Crystal  Functional  Total energy with respect to the Cccm structure [meV per atom]
body-centered cubic Ta  RPA@r2SCAN  -118.3